In at the Σ11 (332)[1-10] symmetric tilt grain boundary in bcc Mo, one solute atom per 0.93 nm² by r2SCAN (remark: not checked against measurements) -> segregation energy to the free surface, referenced to a substitutional solute in bulk Mo, most favourable site on either fracture surface (negative favours segregation) -2.42 eV